Task: estimate the PET-MAD-S 1.6 (machine-learned potential) result for BaMgBiF (P4/nmm, No. 129).
Answer: bulk modulus 37 GPa

Q: What does rev-vdW-DF2 give for Al6Se5S (P3m1)?
A: The bulk modulus is 31 GPa.

Q: What does HSE06 give for zircon (ZrSiO₄)?
A: The bulk modulus is 229 GPa.
In the lab, it shows a bulk modulus of 223.9 GPa (zircon, 298 K, adiabatic).

Q: What does r²SCAN give for LaAu5 (F-43m)?
A: The bulk modulus is 121 GPa.

Task: estimate the SevenNet-l3i5 (machine-learned potential) result for Hf₂PdO (Cmcm, No. 63).
Answer: bulk modulus 160 GPa

Q: What does SevenNet-0+D3(BJ) (machine-learned potential) give for Ga₆Te₂Se₃S (P3m1, No. 156)?
A: The bulk modulus is 27 GPa.

Task: estimate the r²SCAN+D3(BJ) result for Se₂Te (C2, No. 5).
Answer: bulk modulus 21 GPa

Task: estimate the r²SCAN result for Mg₂BeCd₃Se₆ (P3m1, No. 156).
Answer: bulk modulus 54 GPa

Q: What does r²SCAN give for Sc4GaC2Pb (P-6m2)?
A: The bulk modulus is 95 GPa.

Q: What does LDA give for NiO₂ (P6₃mc, No. 186)?
A: The bulk modulus is 97 GPa.

Q: What does vdW-DF-cx give for BaZn₂O₃ (Immm, No. 71)?
A: The bulk modulus is 121 GPa.

Task: estimate the PBEsol result for Zr₂ZnAl (P4/mmm, No. 123).
Answer: bulk modulus 111 GPa

Task: estimate the r²SCAN+D3(BJ) result for C₃₀H₂₀OTe (P-1, No. 2).
Answer: bulk modulus 10 GPa

Task: estimate the PBEsol result for V5MnFe4 (P4/mmm).
Answer: bulk modulus 242 GPa

Q: What does SevenNet-l3i5 (machine-learned potential) give for CoPt₃Pd₄ (C2/m, No. 12)?
A: The bulk modulus is 197 GPa.

Task: estimate the PBEsol result for Mn₅Fe (Cmmm, No. 65) (remark: doubtful: the run may have ended in a false, metastable or unconverged electronic or spin state).
Answer: bulk modulus 200 GPa